Simulation summary

[r2SCAN] La-Au-Li compound LaAu2Li2 [I4/mmm]: density ρ = 8.576 g cm⁻³, mean NN distance = 2.810 angstrom, lattice parameter along the a axis = 4.013 angstrom, lattice parameter c = 13.14 angstrom, mean Li-site bond distance (CN = 8) = 2.776 angstrom
[HSE06] GaBPAs [Pmm2]: density ρ = 4.636 g cm⁻³, mean NN distance = 2.144 angstrom, lattice parameter along the a axis = 3.540 angstrom, unit-cell edge length b = 3.587 angstrom, lattice parameter c = 5.258 angstrom, mean B-site bond distance (CN = 4) = 2.100 angstrom
[PBEsol] Pt-Hg compound PtHg5 [P-62m]: density ρ = 16.44 g cm⁻³, mean NN distance = 2.955 angstrom, lattice parameter along the a axis = 5.176 angstrom, lattice parameter c = 5.215 angstrom, mean Hg-site bond distance (CN = 12) = 3.060 angstrom
[HSE06+D3] Xe [Fm-3m]: density ρ = 3.012 g cm⁻³, mean NN distance = 4.678 angstrom, lattice parameter along the a axis = 6.615 angstrom, shortest interatomic distance involving Xe = 4.678 angstrom; vs measured: a = 6.24 Å (fcc); Xe (fcc, Fm-3m): density = 3.781 g/cm³ (0 K)
[r2SCAN+D3(BJ)] C2F3N [P21/c], at 1.5 GPa: density ρ = 2.080 g cm⁻³, mean NN distance = 1.268 angstrom, mean distance between the F site and its first-shell neighbors = 1.329 angstrom
[HSE06] CsIBr [Cm], ordered, space group Cm, 25% unlike pairs: density ρ = 3.456 g cm⁻³, mean NN distance = 3.139 angstrom, lattice parameter along the a axis = 20.89 angstrom, unit-cell edge length b = 7.170 angstrom, lattice parameter c = 9.699 angstrom, ∠(a, c) of the conventional cell = 116.0 deg
[PBEsol] cesium lithium rhodium oxide Cs2Li2RhO4 [Immm]: density ρ = 5.265 g cm⁻³, mean NN distance = 2.149 angstrom, lattice parameter along the a axis = 3.487 angstrom, unit-cell edge length b = 6.134 angstrom, lattice parameter c = 13.17 angstrom, mean Cs-site bond distance (CN = 8) = 3.133 angstrom
[r2SCAN] Y3Sc3AsSe5 [Cm]: density ρ = 5.394 g cm⁻³, mean NN distance = 2.727 angstrom, lattice parameter along the a axis = 6.887 angstrom, unit-cell edge length b = 11.97 angstrom, lattice parameter c = 6.893 angstrom, ∠(a, c) of the conventional cell = 109.3 deg
[r2SCAN] LiBGeS4 [C2]: density ρ = 2.449 g cm⁻³, mean NN distance = 2.049 angstrom, lattice parameter along the a axis = 7.824 angstrom, unit-cell edge length b = 26.38 angstrom, lattice parameter c = 5.764 angstrom, ∠(a, c) of the conventional cell = 131.6 deg
[r2SCAN] yttrium cobalt silver oxide Y2CoAgO6 [R-3]: density ρ = 6.253 g cm⁻³, mean NN distance = 1.986 angstrom, lattice parameter along the a axis = 5.625 angstrom, lattice parameter c = 12.81 angstrom, mean Ag-site bond distance (CN = 6) = 2.193 angstrom
[r2SCAN] Hf3Si3N8 [R3]: density ρ = 7.482 g cm⁻³, mean NN distance = 1.795 angstrom, lattice parameter along the a axis = 9.184 angstrom, lattice parameter c = 6.671 angstrom, mean Hf-site bond distance (CN = 4) = 2.076 angstrom
[r2SCAN] SnSiC2 [Pmm2]: density ρ = 4.474 g cm⁻³, mean NN distance = 1.837 angstrom, lattice parameter along the a axis = 2.619 angstrom, unit-cell edge length b = 3.119 angstrom, lattice parameter c = 7.763 angstrom, mean Sn-site bond distance (CN = 2) = 2.325 angstrom
[r2SCAN] Ag12AuSb3 [Fmm2]: density ρ = 10.22 g cm⁻³, mean NN distance = 2.916 angstrom, lattice parameter along the a axis = 9.648 angstrom, unit-cell edge length b = 12.06 angstrom, lattice parameter c = 10.38 angstrom, mean Sb-site bond distance (CN = 12) = 3.009 angstrom
[PBEsol] vanadium iron gallium carbide VFeGaC [P-3m1]: density ρ = 7.100 g cm⁻³, mean NN distance = 2.114 angstrom, lattice parameter along the a axis = 2.881 angstrom, lattice parameter c = 12.27 angstrom, mean Fe-site bond distance (CN = 3) = 1.919 angstrom
[r2SCAN] SnPb5SeTe5 [Pm]: density ρ = 7.678 g cm⁻³, mean NN distance = 3.104 angstrom, lattice parameter along the a axis = 7.921 angstrom, unit-cell edge length b = 4.561 angstrom, lattice parameter c = 11.21 angstrom, ∠(a, c) of the conventional cell = 90.33 deg
[r2SCAN] potassium tantalum iodide K2TaI6 [Fm-3m]: density ρ = 4.558 g cm⁻³, mean NN distance = 3.064 angstrom, lattice parameter along the a axis = 11.41 angstrom, mean distance between the I site and its first-shell neighbors = 2.786 angstrom
[r2SCAN] copper zinc gallium selenide CuZnGaSe3 [Cc]: density ρ = 5.437 g cm⁻³, mean NN distance = 2.406 angstrom, lattice parameter along the a axis = 6.859 angstrom, unit-cell edge length b = 11.95 angstrom, lattice parameter c = 6.869 angstrom, ∠(a, c) of the conventional cell = 109.1 deg
[r2SCAN] Ta-W compound TaW2 [Fd-3m]: density ρ = 17.59 g cm⁻³, mean NN distance = 2.788 angstrom, lattice parameter along the a axis = 7.456 angstrom, mean W-site bond distance (CN = 6) = 2.636 angstrom
[PBEsol] titanium chromium antimonide TiCrSb [Pnma]: density ρ = 7.268 g cm⁻³, mean NN distance = 2.628 angstrom, lattice parameter along the a axis = 6.700 angstrom, unit-cell edge length b = 3.893 angstrom, lattice parameter c = 7.766 angstrom, mean Ti-site bond distance (CN = 15) = 3.114 angstrom
[HSE06] ZnAl2Se2S2 [P-4]: density ρ = 3.582 g cm⁻³, mean NN distance = 2.330 angstrom, lattice parameter along the a axis = 5.471 angstrom, lattice parameter c = 10.57 angstrom, mean Zn-site bond distance (CN = 4) = 2.422 angstrom
[r2SCAN+rVV10] CuSb2Se6 [C2/m]: density ρ = 5.668 g cm⁻³, mean NN distance = 2.484 angstrom, lattice parameter along the a axis = 12.03 angstrom, unit-cell edge length b = 3.890 angstrom, lattice parameter c = 10.14 angstrom, ∠(a, c) of the conventional cell = 105.2 deg
[PBEsol] Ti-W-Ru-Co compound Ti3WRu3Co [P4mm]: density ρ = 10.32 g cm⁻³, mean NN distance = 2.601 angstrom, lattice parameter along the a axis = 3.012 angstrom, lattice parameter c = 12.23 angstrom, mean W-site bond distance (CN = 14) = 2.816 angstrom
[PBEsol] Pb2Hg2Se3Te [P3m1]: density ρ = 8.045 g cm⁻³, mean NN distance = 2.785 angstrom, lattice parameter along the a axis = 4.398 angstrom, lattice parameter c = 14.54 angstrom, mean Pb-site bond distance (CN = 4) = 3.010 angstrom
[PBEsol] U-Sn compound USn [P4/mmm]: density ρ = 13.14 g cm⁻³, mean NN distance = 3.024 angstrom, lattice parameter along the a axis = 3.024 angstrom, lattice parameter c = 4.931 angstrom, mean Sn-site bond distance (CN = 12) = 3.184 angstrom